Relaxed structures from a DFT study of these cases:
- a 2-atom Al cluster on bare RuO2(110)
- a single Al adatom on bare RuO2(110)
- a 3-atom Al cluster on bare RuO2(110)
- a 4-atom Al cluster on bare RuO2(110)
- a 5-atom Al cluster on bare RuO2(110)
- a 6-atom Al cluster on bare RuO2(110)

They can include metastable forms and reference structures, such as a clean host or a free molecule. Learned potentials proposed many of the starting structures, and made any amorphous part.

A slab (AlO72Ru36, net moment 2.9 μB), relaxed in PBEsol with the first 36 atoms held:
109
Lattice="11.253 0 0 -4.1649 10.4539 0 0 0 27.3" pbc="T T F"
O 0 0 2
O 8.684 1.742 2
O 6.114 3.484 2
O 3.544 5.227 2
O 0.975 6.969 2
O -1.595 8.711 2
O 2.367 0.725 3.229
Ru 4.342 0.871 3.229
Ru 9.968 0.871 3.229
O 6.316 1.017 3.229
O -0.202 2.467 3.229
Ru 1.772 2.613 3.229
Ru 7.399 2.613 3.229
O 3.747 2.759 3.229
O 8.481 4.21 3.229
Ru -0.797 4.356 3.229
Ru 4.829 4.356 3.229
O 1.177 4.502 3.229
O 5.912 5.952 3.229
Ru 2.259 6.098 3.229
Ru 7.886 6.098 3.229
O -1.393 6.244 3.229
O 3.342 7.694 3.229
Ru -0.31 7.84 3.229
Ru 5.316 7.84 3.229
O 7.291 7.986 3.229
O 0.772 9.437 3.229
Ru -2.88 9.582 3.229
Ru 2.747 9.582 3.229
O 4.721 9.728 3.229
O 0 0 4.457
O 8.684 1.742 4.457
O 6.114 3.484 4.457
O 3.544 5.227 4.457
O 0.975 6.969 4.457
O -1.595 8.711 4.457
O 4.347 0.87 5.111
O 1.775 2.612 5.109
O -0.8 4.357 5.109
O 7.883 6.102 5.111
O 5.316 7.844 5.115
O 2.751 9.584 5.115
Ru 5.632 0.001 6.328
Ru 3.06 1.739 6.316
Ru 0.49 3.489 6.315
Ru 9.167 5.228 6.316
Ru 6.6 6.974 6.328
Ru 4.034 8.714 6.331
Ru 0.003 0.004 6.4
O 1.974 0.135 6.381
O 6.718 1.609 6.39
Ru 8.686 1.746 6.4
O -0.598 1.883 6.37
O 4.147 3.345 6.363
Ru 6.111 3.489 6.405
O 8.079 3.625 6.381
O 1.579 5.094 6.367
Ru 3.551 5.228 6.377
O 5.515 5.367 6.366
O -0.997 6.832 6.363
Ru 0.974 6.976 6.377
O 2.945 7.109 6.367
O 7.693 8.579 6.39
Ru -1.59 8.71 6.405
O 0.376 8.852 6.367
O 5.122 10.32 6.383
O 4.344 0.874 7.54
O 1.776 2.619 7.53
O -0.793 4.36 7.53
O 7.888 6.101 7.54
O 5.308 7.827 7.555
O 2.738 9.569 7.555
O 0.013 0.013 8.326
O 8.691 1.758 8.326
O 3.582 5.223 8.289
O 0.957 7.002 8.289
O 6.108 3.513 8.352
O -1.567 8.716 8.352
Ru 4.351 0.908 9.407
Ru 1.781 2.609 9.397
Ru -0.804 4.362 9.398
Ru 2.202 6.012 9.428
Ru 7.918 6.12 9.407
Ru 5.362 7.873 9.425
Ru 2.761 9.637 9.425
O 6.31 1.027 9.519
O -0.178 2.502 9.55
O 1.145 4.454 9.46
O 7.303 7.984 9.519
O 2.398 0.76 9.571
Ru 9.979 0.887 9.632
Ru 7.415 2.631 9.613
O 3.732 2.784 9.58
O 8.502 4.251 9.571
Ru 4.847 4.402 9.622
O 5.957 6.008 9.576
O -1.364 6.239 9.58
Ru -0.274 7.874 9.622
O 0.807 9.499 9.576
Ru -2.87 9.604 9.613
O 4.718 9.724 9.573
O 3.353 7.71 9.794
O 0.009 0.014 10.725
O 8.694 1.756 10.725
O 6.132 3.52 10.681
O -1.569 8.741 10.681
O 3.489 5.372 10.884
O 1.13 6.971 10.884
Al 2.863 6.988 11.49

A slab (AlO72Ru36, net moment 2.5 μB), relaxed in PBEsol with the first 36 atoms held:
109
Lattice="11.253 0 0 -4.1649 10.4539 0 0 0 27.3" pbc="T T F"
O 0 0 2
O 8.684 1.742 2
O 6.114 3.484 2
O 3.544 5.227 2
O 0.975 6.969 2
O -1.595 8.711 2
O 2.367 0.725 3.229
Ru 4.342 0.871 3.229
Ru 9.968 0.871 3.229
O 6.316 1.017 3.229
O -0.202 2.467 3.229
Ru 1.772 2.613 3.229
Ru 7.399 2.613 3.229
O 3.747 2.759 3.229
O 8.481 4.21 3.229
Ru -0.797 4.356 3.229
Ru 4.829 4.356 3.229
O 1.177 4.502 3.229
O 5.912 5.952 3.229
Ru 2.259 6.098 3.229
Ru 7.886 6.098 3.229
O -1.393 6.244 3.229
O 3.342 7.694 3.229
Ru -0.31 7.84 3.229
Ru 5.316 7.84 3.229
O 7.291 7.986 3.229
O 0.772 9.437 3.229
Ru -2.88 9.582 3.229
Ru 2.747 9.582 3.229
O 4.721 9.728 3.229
O 0 0 4.457
O 8.684 1.742 4.457
O 6.114 3.484 4.457
O 3.544 5.227 4.457
O 0.975 6.969 4.457
O -1.595 8.711 4.457
O 4.341 0.869 5.112
O 1.773 2.609 5.109
O -0.798 4.351 5.108
O 7.885 6.096 5.107
O 5.313 7.84 5.109
O 2.748 9.591 5.111
Ru 3.059 1.74 6.319
Ru 0.488 3.48 6.313
Ru 9.169 5.223 6.313
Ru 6.599 6.969 6.309
Ru 4.021 8.722 6.321
Ru 1.471 10.452 6.327
Ru 11.252 -0.001 6.401
O 1.969 0.133 6.379
O 6.713 1.604 6.372
Ru 8.681 1.738 6.395
O -0.603 1.877 6.375
O 4.145 3.346 6.37
Ru 6.112 3.484 6.396
O 8.081 3.617 6.376
O 1.572 5.088 6.368
Ru 3.541 5.227 6.391
O 5.51 5.363 6.368
O -0.993 6.827 6.368
Ru 0.973 6.966 6.406
O 2.938 7.109 6.377
O 7.688 8.573 6.372
Ru -1.593 8.707 6.392
O 0.377 8.845 6.378
O 5.118 10.316 6.373
O 4.35 0.876 7.537
O 1.767 2.606 7.534
O -0.799 4.351 7.527
O 7.884 6.087 7.527
O 5.31 7.836 7.519
O 2.737 9.583 7.551
O 8.666 1.723 8.324
O 6.094 3.495 8.326
O 3.524 5.208 8.31
O 0.97 6.95 8.329
O -1.591 8.69 8.314
O 7.09 10.436 8.333
Ru 4.309 0.835 9.402
Ru 1.747 2.581 9.4
Ru -0.79 4.34 9.392
Ru 7.883 6.083 9.395
Ru 5.321 7.8 9.381
O 2.374 0.716 9.517
O 8.516 4.233 9.501
O 5.919 5.946 9.545
O -1.417 6.199 9.547
O 7.272 7.937 9.542
Ru 2.729 9.463 9.498
O 4.719 9.655 9.546
Ru 9.961 0.838 9.592
O -0.221 2.465 9.551
O 3.702 2.703 9.555
Ru 7.418 2.685 9.558
Ru 4.784 4.342 9.612
O 1.156 4.444 9.565
Ru 2.263 6.049 9.622
O 3.372 7.648 9.568
Ru -0.336 7.829 9.621
O 0.764 9.433 9.578
Ru -2.869 9.541 9.611
O 6.288 1.014 9.755
O 7.088 10.425 10.649
O 6.112 3.503 10.652
O 0.969 6.947 10.651
O 3.522 5.175 10.769
O -1.618 8.676 10.761
O 8.628 1.692 10.934
Al 7.335 0.547 11.301

A slab (AlO72Ru36, net moment 4.8 μB), relaxed in PBEsol with the first 36 atoms held:
109
Lattice="11.253 0 0 -4.1649 10.4539 0 0 0 27.3" pbc="T T F"
O 0 0 2
O 8.684 1.742 2
O 6.114 3.484 2
O 3.544 5.227 2
O 0.975 6.969 2
O -1.595 8.711 2
O 2.367 0.725 3.229
Ru 4.342 0.871 3.229
Ru 9.968 0.871 3.229
O 6.316 1.017 3.229
O -0.202 2.467 3.229
Ru 1.772 2.613 3.229
Ru 7.399 2.613 3.229
O 3.747 2.759 3.229
O 8.481 4.21 3.229
Ru -0.797 4.356 3.229
Ru 4.829 4.356 3.229
O 1.177 4.502 3.229
O 5.912 5.952 3.229
Ru 2.259 6.098 3.229
Ru 7.886 6.098 3.229
O -1.393 6.244 3.229
O 3.342 7.694 3.229
Ru -0.31 7.84 3.229
Ru 5.316 7.84 3.229
O 7.291 7.986 3.229
O 0.772 9.437 3.229
Ru -2.88 9.582 3.229
Ru 2.747 9.582 3.229
O 4.721 9.728 3.229
O 0 0 4.457
O 8.684 1.742 4.457
O 6.114 3.484 4.457
O 3.544 5.227 4.457
O 0.975 6.969 4.457
O -1.595 8.711 4.457
O 4.343 0.865 5.111
O 1.773 2.61 5.108
O -0.801 4.355 5.108
O 7.881 6.097 5.111
O 5.311 7.836 5.114
O 2.745 9.576 5.114
Ru 3.058 1.737 6.315
Ru 0.482 3.477 6.314
Ru 9.166 5.226 6.315
Ru 6.593 6.964 6.326
Ru 4.028 8.706 6.329
Ru 1.46 10.444 6.325
O 1.968 0.132 6.362
O 6.711 1.598 6.367
Ru 8.674 1.737 6.378
O -0.606 1.872 6.368
O 4.147 3.34 6.381
Ru 6.115 3.476 6.407
O 8.078 3.619 6.362
O 1.571 5.083 6.37
Ru 3.539 5.22 6.401
O 5.507 5.355 6.391
O -1.001 6.83 6.381
Ru 0.97 6.962 6.402
O 2.939 7.1 6.385
O 7.685 8.568 6.367
Ru -1.603 8.709 6.407
O 0.367 8.84 6.391
O 5.115 10.309 6.367
Ru 7.087 10.443 6.379
O 4.335 0.862 7.537
O 1.764 2.604 7.528
O -0.803 4.345 7.528
O 7.881 6.088 7.537
O 5.321 7.844 7.549
O 2.748 9.588 7.549
O 8.644 1.745 8.288
O 3.534 5.206 8.327
O 0.959 6.952 8.327
O -4.148 10.418 8.288
O 6.12 3.45 8.353
O -1.629 8.704 8.353
Ru 4.301 0.841 9.406
Ru 10.022 0.951 9.428
Ru 1.774 2.601 9.398
Ru -0.809 4.352 9.398
Ru 7.873 6.049 9.406
Ru 5.299 7.776 9.422
Ru 2.693 9.543 9.422
O -0.174 2.509 9.463
O 1.149 4.461 9.55
O 5.914 5.932 9.521
O 0.752 9.432 9.521
O 2.331 0.723 9.584
O 6.261 0.953 9.568
Ru 7.378 2.552 9.624
O 3.721 2.71 9.57
O 8.493 4.175 9.584
Ru 4.81 4.329 9.613
Ru 2.246 6.077 9.637
O -1.428 6.202 9.57
O 3.342 7.695 9.578
Ru -0.328 7.813 9.613
O 7.252 7.911 9.568
Ru -2.928 9.541 9.624
O 4.707 9.708 9.725
O 6.09 3.433 10.674
O 3.53 5.206 10.722
O 0.961 6.948 10.722
O -1.634 8.671 10.674
O 8.721 1.565 10.882
O 6.91 10.423 10.881
Al 5.166 10.383 11.461

A slab (AlO72Ru36, net moment 3.7 μB), relaxed in PBEsol with the first 36 atoms held:
109
Lattice="11.253 0 0 -4.1649 10.4539 0 0 0 27.3" pbc="T T F"
O 0 0 2
O 8.684 1.742 2
O 6.114 3.484 2
O 3.544 5.227 2
O 0.975 6.969 2
O -1.595 8.711 2
O 2.367 0.725 3.229
Ru 4.342 0.871 3.229
Ru 9.968 0.871 3.229
O 6.316 1.017 3.229
O -0.202 2.467 3.229
Ru 1.772 2.613 3.229
Ru 7.399 2.613 3.229
O 3.747 2.759 3.229
O 8.481 4.21 3.229
Ru -0.797 4.356 3.229
Ru 4.829 4.356 3.229
O 1.177 4.502 3.229
O 5.912 5.952 3.229
Ru 2.259 6.098 3.229
Ru 7.886 6.098 3.229
O -1.393 6.244 3.229
O 3.342 7.694 3.229
Ru -0.31 7.84 3.229
Ru 5.316 7.84 3.229
O 7.291 7.986 3.229
O 0.772 9.437 3.229
Ru -2.88 9.582 3.229
Ru 2.747 9.582 3.229
O 4.721 9.728 3.229
O 0 0 4.457
O 8.684 1.742 4.457
O 6.114 3.484 4.457
O 3.544 5.227 4.457
O 0.975 6.969 4.457
O -1.595 8.711 4.457
O 4.342 0.868 5.112
O 1.773 2.609 5.109
O -0.798 4.351 5.107
O 7.885 6.096 5.106
O 5.313 7.84 5.109
O 2.748 9.591 5.11
Ru 3.058 1.74 6.318
Ru 0.487 3.48 6.312
Ru 9.169 5.222 6.312
Ru 6.6 6.968 6.307
Ru 4.021 8.722 6.319
Ru 1.471 10.451 6.325
O 1.969 0.132 6.38
O 6.714 1.604 6.374
Ru 8.681 1.738 6.4
O -0.604 1.876 6.377
O 4.144 3.346 6.372
Ru 6.111 3.483 6.399
O 8.081 3.616 6.378
O 1.572 5.088 6.367
Ru 3.54 5.228 6.393
O 5.51 5.363 6.368
O -0.993 6.827 6.368
Ru 0.972 6.966 6.407
O 2.936 7.108 6.375
O 7.688 8.572 6.374
Ru -1.593 8.707 6.394
O 0.377 8.843 6.377
O 5.117 10.317 6.375
Ru 7.087 10.452 6.404
O 4.348 0.875 7.534
O 1.767 2.607 7.531
O -0.799 4.352 7.525
O 7.884 6.087 7.524
O 5.309 7.835 7.516
O 2.736 9.578 7.548
O 8.668 1.723 8.329
O 6.093 3.496 8.326
O 3.516 5.214 8.312
O 0.967 6.952 8.33
O -1.585 8.686 8.316
O 7.091 10.435 8.334
Ru 4.308 0.836 9.4
Ru 1.745 2.582 9.399
Ru -0.792 4.339 9.391
Ru 7.883 6.082 9.394
Ru 5.319 7.8 9.379
O 2.373 0.717 9.515
O -0.222 2.464 9.545
O 8.512 4.232 9.492
O 5.918 5.946 9.541
O -1.418 6.196 9.549
O 7.27 7.936 9.541
Ru 2.729 9.469 9.498
O 4.72 9.656 9.539
Ru 9.962 0.837 9.589
O 3.699 2.703 9.551
Ru 7.413 2.689 9.555
Ru 4.784 4.341 9.615
O 1.155 4.445 9.566
Ru 2.265 6.051 9.622
O 3.372 7.652 9.568
Ru -0.334 7.829 9.626
O 0.764 9.436 9.58
Ru -2.872 9.543 9.612
O 6.289 1.016 9.731
O 0.973 6.952 10.647
O 6.105 3.506 10.659
O 7.09 10.424 10.65
O 3.519 5.173 10.768
O -1.618 8.674 10.756
O 8.627 1.696 10.925
Al 7.337 0.556 11.3

A slab (AlO72Ru36, net moment 8.2 μB), relaxed in r2SCAN+rVV10 with the first 36 atoms held:
109
Lattice="11.253 0 0 -4.1649 10.4539 0 0 0 27.3" pbc="T T F"
O 0 0 2
O 8.684 1.742 2
O 6.114 3.484 2
O 3.544 5.227 2
O 0.975 6.969 2
O -1.595 8.711 2
O 2.367 0.725 3.229
Ru 4.342 0.871 3.229
Ru 9.968 0.871 3.229
O 6.316 1.017 3.229
O -0.202 2.467 3.229
Ru 1.772 2.613 3.229
Ru 7.399 2.613 3.229
O 3.747 2.759 3.229
O 8.481 4.21 3.229
Ru -0.797 4.356 3.229
Ru 4.829 4.356 3.229
O 1.177 4.502 3.229
O 5.912 5.952 3.229
Ru 2.259 6.098 3.229
Ru 7.886 6.098 3.229
O -1.393 6.244 3.229
O 3.342 7.694 3.229
Ru -0.31 7.84 3.229
Ru 5.316 7.84 3.229
O 7.291 7.986 3.229
O 0.772 9.437 3.229
Ru -2.88 9.582 3.229
Ru 2.747 9.582 3.229
O 4.721 9.728 3.229
O 0 0 4.457
O 8.684 1.742 4.457
O 6.114 3.484 4.457
O 3.544 5.227 4.457
O 0.975 6.969 4.457
O -1.595 8.711 4.457
O 4.342 0.863 5.105
O 1.773 2.609 5.102
O -0.801 4.355 5.102
O 7.879 6.095 5.105
O 5.312 7.837 5.107
O 2.746 9.577 5.107
Ru 3.059 1.738 6.327
Ru 0.483 3.478 6.326
Ru 9.167 5.227 6.327
Ru 6.596 6.968 6.34
Ru 4.029 8.707 6.339
Ru 1.462 10.449 6.34
O 1.976 0.141 6.374
O 6.704 1.593 6.375
Ru 8.674 1.739 6.395
O -0.599 1.882 6.378
O 4.14 3.335 6.389
Ru 6.115 3.479 6.426
O 8.084 3.63 6.374
O 1.565 5.074 6.372
Ru 3.54 5.222 6.42
O 5.514 5.369 6.401
O -1.004 6.822 6.39
Ru 0.972 6.963 6.42
O 2.947 7.111 6.387
O 7.683 8.56 6.375
Ru -1.6 8.71 6.426
O 0.378 8.852 6.402
O 5.111 10.303 6.374
Ru 7.089 10.444 6.394
O 4.338 0.866 7.574
O 1.771 2.609 7.562
O -0.801 4.353 7.562
O 7.883 6.092 7.574
O 5.321 7.854 7.588
O 2.758 9.592 7.588
O 8.652 1.736 8.306
O 3.523 5.213 8.346
O 0.97 6.944 8.346
O 7.094 10.422 8.306
O 6.117 3.458 8.379
O -1.621 8.704 8.379
Ru 4.314 0.85 9.431
Ru 1.78 2.6 9.417
Ru -0.812 4.357 9.417
Ru 7.877 6.064 9.431
Ru 5.299 7.79 9.446
Ru 2.706 9.548 9.446
Ru 10.021 0.948 9.453
O -0.182 2.497 9.502
O 2.337 0.713 9.629
O 6.277 0.977 9.623
O 3.723 2.723 9.63
O 8.482 4.177 9.629
O 1.151 4.463 9.623
O 5.906 5.945 9.587
O -1.418 6.208 9.63
O 3.339 7.689 9.627
O 7.269 7.935 9.623
O 0.768 9.429 9.586
Ru 7.368 2.579 9.652
Ru 4.802 4.341 9.673
Ru 2.245 6.076 9.684
Ru -0.313 7.809 9.673
Ru -2.901 9.541 9.652
O 4.712 9.715 9.856
O 6.076 3.479 10.767
O 3.519 5.221 10.809
O 0.979 6.943 10.808
O -1.586 8.674 10.766
O 11.093 0 10.92
O 8.744 1.594 10.92
Al 9.386 0.011 11.56

A slab (AlO72Ru36, net moment 6.3 μB), relaxed in RPBE with the first 36 atoms held:
109
Lattice="11.253 0 0 -4.1649 10.4539 0 0 0 27.3" pbc="T T F"
O 0 0 2
O 8.684 1.742 2
O 6.114 3.484 2
O 3.544 5.227 2
O 0.975 6.969 2
O -1.595 8.711 2
O 2.367 0.725 3.229
Ru 4.342 0.871 3.229
Ru 9.968 0.871 3.229
O 6.316 1.017 3.229
O -0.202 2.467 3.229
Ru 1.772 2.613 3.229
Ru 7.399 2.613 3.229
O 3.747 2.759 3.229
O 8.481 4.21 3.229
Ru -0.797 4.356 3.229
Ru 4.829 4.356 3.229
O 1.177 4.502 3.229
O 5.912 5.952 3.229
Ru 2.259 6.098 3.229
Ru 7.886 6.098 3.229
O -1.393 6.244 3.229
O 3.342 7.694 3.229
Ru -0.31 7.84 3.229
Ru 5.316 7.84 3.229
O 7.291 7.986 3.229
O 0.772 9.437 3.229
Ru -2.88 9.582 3.229
Ru 2.747 9.582 3.229
O 4.721 9.728 3.229
O 0 0 4.457
O 8.684 1.742 4.457
O 6.114 3.484 4.457
O 3.544 5.227 4.457
O 0.975 6.969 4.457
O -1.595 8.711 4.457
O 4.342 0.862 5.149
O 1.773 2.608 5.146
O -0.802 4.354 5.146
O 7.878 6.095 5.149
O 5.309 7.833 5.153
O 2.743 9.573 5.153
O 1.968 0.136 6.437
O 6.708 1.595 6.431
Ru 3.06 1.738 6.39
Ru 8.675 1.735 6.445
O -0.604 1.875 6.436
O 4.146 3.337 6.449
Ru 0.482 3.477 6.39
O 8.082 3.621 6.437
O 1.568 5.078 6.436
Ru 9.166 5.228 6.39
O -1.003 6.828 6.449
Ru 6.593 6.964 6.405
O 7.683 8.564 6.431
Ru 4.027 8.704 6.405
O 5.111 10.304 6.422
Ru 1.461 10.444 6.405
Ru 7.085 10.443 6.445
Ru 6.115 3.474 6.485
Ru 3.538 5.219 6.48
O 5.509 5.357 6.47
Ru 0.97 6.96 6.48
O 2.941 7.103 6.459
Ru -1.605 8.709 6.485
O 0.369 8.842 6.47
O 1.77 2.608 7.648
O -0.801 4.351 7.648
O 4.341 0.868 7.659
O 7.883 6.095 7.659
O 5.325 7.857 7.681
O 2.759 9.597 7.681
O 8.65 1.709 8.4
O 3.523 5.199 8.447
O 0.958 6.939 8.447
O 7.07 10.41 8.401
O 6.121 3.438 8.48
O -1.64 8.7 8.48
Ru 1.772 2.592 9.546
Ru -0.816 4.347 9.546
Ru 4.316 0.842 9.558
Ru 10.008 0.929 9.604
O -0.185 2.492 9.588
Ru 7.87 6.062 9.558
Ru 5.285 7.792 9.58
Ru 2.714 9.536 9.58
O 2.34 0.721 9.738
O 8.488 4.183 9.738
O 5.903 5.945 9.662
O 3.334 7.681 9.748
O 0.769 9.426 9.662
O 6.279 0.954 9.769
Ru 7.392 2.558 9.806
O 3.726 2.716 9.756
Ru 4.81 4.334 9.776
O 1.143 4.45 9.75
Ru 2.239 6.066 9.833
O -1.425 6.208 9.756
Ru -0.322 7.814 9.776
O 7.246 7.928 9.769
Ru -2.927 9.556 9.806
O 4.705 9.705 10.132
O 6.116 3.461 10.88
O 3.53 5.216 10.945
O 0.971 6.951 10.945
O -1.617 8.704 10.88
O 11.14 0.059 11.147
O 8.781 1.658 11.148
Al 9.429 0.075 11.815

A slab (Al2O72Ru36, net moment 2.3 μB), relaxed in PBEsol with the first 36 atoms held:
110
Lattice="11.253 0 0 -4.1649 10.4539 0 0 0 27.3" pbc="T T F"
O 0 0 2
O 8.684 1.742 2
O 6.114 3.484 2
O 3.544 5.227 2
O 0.975 6.969 2
O -1.595 8.711 2
O 2.367 0.725 3.229
Ru 4.342 0.871 3.229
Ru 9.968 0.871 3.229
O 6.316 1.017 3.229
O -0.202 2.467 3.229
Ru 1.772 2.613 3.229
Ru 7.399 2.613 3.229
O 3.747 2.759 3.229
O 8.481 4.21 3.229
Ru -0.797 4.356 3.229
Ru 4.829 4.356 3.229
O 1.177 4.502 3.229
O 5.912 5.952 3.229
Ru 2.259 6.098 3.229
Ru 7.886 6.098 3.229
O -1.393 6.244 3.229
O 3.342 7.694 3.229
Ru -0.31 7.84 3.229
Ru 5.316 7.84 3.229
O 7.291 7.986 3.229
O 0.772 9.437 3.229
Ru -2.88 9.582 3.229
Ru 2.747 9.582 3.229
O 4.721 9.728 3.229
O 0 0 4.457
O 8.684 1.742 4.457
O 6.114 3.484 4.457
O 3.544 5.227 4.457
O 0.975 6.969 4.457
O -1.595 8.711 4.457
O 4.35 0.866 5.106
O 1.764 2.619 5.106
O -0.807 4.362 5.109
O 7.885 6.099 5.113
O 5.318 7.839 5.113
O 2.756 9.576 5.109
Ru 3.057 1.742 6.303
Ru 0.48 3.489 6.32
Ru 9.167 5.23 6.321
Ru 6.601 6.969 6.333
Ru 4.036 8.708 6.321
Ru 1.469 10.449 6.32
Ru 11.249 0.003 6.383
O 1.968 0.135 6.364
O 6.717 1.603 6.381
Ru 8.684 1.742 6.414
O -0.603 1.881 6.381
O 4.147 3.349 6.364
Ru 6.118 3.481 6.383
O 8.089 3.621 6.373
O 1.573 5.091 6.381
Ru 3.54 5.229 6.383
O 5.512 5.363 6.374
O -0.991 6.826 6.373
Ru 0.975 6.969 6.414
O 2.94 7.112 6.373
O 7.69 8.575 6.374
Ru -1.59 8.709 6.383
O 0.376 8.847 6.381
O 5.114 10.317 6.373
O 4.346 0.868 7.501
O 1.768 2.616 7.501
O -0.812 4.365 7.548
O 2.761 9.572 7.548
O 7.877 6.104 7.556
O 5.326 7.834 7.557
O 11.2 0.004 8.303
O 6.167 3.481 8.303
O 3.521 5.274 8.303
O -1.572 8.664 8.303
O 8.684 1.742 8.397
O 0.975 6.969 8.397
O 2.369 0.728 9.332
O 3.745 2.757 9.332
Ru 4.419 0.819 9.383
Ru 1.695 2.666 9.383
Ru -0.882 4.413 9.423
Ru 7.897 6.09 9.434
Ru 5.305 7.848 9.434
Ru 2.831 9.525 9.423
O 6.342 0.927 9.547
O -0.227 2.557 9.547
Ru 4.875 4.423 9.457
O 1.085 4.492 9.547
O 0.865 9.446 9.547
Ru -2.925 9.515 9.457
Ru 10.013 0.92 9.645
Ru 7.354 2.565 9.645
Ru 2.231 6.038 9.645
O 5.938 5.99 9.563
Ru -0.281 7.9 9.645
O 7.265 7.948 9.563
O 8.415 4.219 9.686
O -1.426 6.301 9.686
O 3.375 7.636 9.686
O 4.787 9.719 9.686
O 8.684 1.742 10.708
O 0.975 6.969 10.708
O 0.382 0.229 10.863
O 5.732 3.255 10.863
O 3.473 4.787 10.863
O -1.524 9.151 10.863
Al 2.23 0.522 11.167
Al 3.884 2.962 11.167

A slab (Al2O72Ru36, net moment 3.2 μB), relaxed in PBEsol with the first 36 atoms held:
110
Lattice="11.253 0 0 -4.1649 10.4539 0 0 0 27.3" pbc="T T F"
O 0 0 2
O 8.684 1.742 2
O 6.114 3.484 2
O 3.544 5.227 2
O 0.975 6.969 2
O -1.595 8.711 2
O 2.367 0.725 3.229
Ru 4.342 0.871 3.229
Ru 9.968 0.871 3.229
O 6.316 1.017 3.229
O -0.202 2.467 3.229
Ru 1.772 2.613 3.229
Ru 7.399 2.613 3.229
O 3.747 2.759 3.229
O 8.481 4.21 3.229
Ru -0.797 4.356 3.229
Ru 4.829 4.356 3.229
O 1.177 4.502 3.229
O 5.912 5.952 3.229
Ru 2.259 6.098 3.229
Ru 7.886 6.098 3.229
O -1.393 6.244 3.229
O 3.342 7.694 3.229
Ru -0.31 7.84 3.229
Ru 5.316 7.84 3.229
O 7.291 7.986 3.229
O 0.772 9.437 3.229
Ru -2.88 9.582 3.229
Ru 2.747 9.582 3.229
O 4.721 9.728 3.229
O 0 0 4.457
O 8.684 1.742 4.457
O 6.114 3.484 4.457
O 3.544 5.227 4.457
O 0.975 6.969 4.457
O -1.595 8.711 4.457
O 4.349 0.866 5.106
O 1.765 2.619 5.105
O -0.808 4.363 5.109
O 7.885 6.099 5.112
O 5.318 7.84 5.112
O 2.757 9.576 5.109
Ru 3.057 1.742 6.302
Ru 0.48 3.489 6.317
Ru 9.167 5.23 6.32
Ru 6.601 6.969 6.33
Ru 4.036 8.709 6.32
Ru 1.469 10.449 6.317
Ru 11.25 0.003 6.386
O 1.968 0.136 6.367
O 6.717 1.604 6.383
Ru 8.684 1.742 6.419
O -0.603 1.88 6.383
O 4.146 3.348 6.366
Ru 6.117 3.481 6.386
O 8.088 3.62 6.373
O 1.574 5.091 6.382
Ru 3.54 5.228 6.386
O 5.512 5.363 6.375
O -0.991 6.827 6.374
Ru 0.975 6.969 6.419
O 2.94 7.111 6.374
O 7.69 8.575 6.375
Ru -1.59 8.71 6.386
O 0.375 8.847 6.383
O 5.114 10.318 6.374
O 4.347 0.868 7.498
O 1.768 2.617 7.499
O -0.812 4.365 7.543
O 2.761 9.573 7.543
O 7.877 6.104 7.554
O 5.325 7.835 7.554
O 11.201 0.005 8.304
O 6.166 3.479 8.304
O 3.52 5.273 8.304
O -1.571 8.665 8.304
O 8.684 1.742 8.399
O 0.975 6.969 8.399
O 2.369 0.727 9.331
O 3.745 2.757 9.331
Ru 4.418 0.819 9.381
Ru 1.696 2.665 9.381
Ru -0.874 4.408 9.418
Ru 7.893 6.093 9.433
Ru 5.31 7.845 9.433
Ru 2.824 9.53 9.418
O 6.343 0.931 9.538
O -0.229 2.554 9.537
Ru 4.877 4.425 9.459
O 1.087 4.495 9.538
O 0.862 9.444 9.538
Ru -2.927 9.513 9.459
Ru 10.012 0.916 9.646
Ru 7.355 2.569 9.646
Ru 2.234 6.041 9.646
O 5.936 5.988 9.556
Ru -0.285 7.897 9.646
O 7.266 7.95 9.557
O 8.423 4.224 9.672
O -1.428 6.293 9.672
O 3.377 7.646 9.673
O 4.78 9.714 9.672
O 8.684 1.742 10.704
O 0.975 6.969 10.704
O 0.381 0.23 10.864
O 5.733 3.254 10.864
O 3.471 4.788 10.864
O -1.522 9.15 10.865
Al 2.229 0.521 11.166
Al 3.885 2.964 11.166
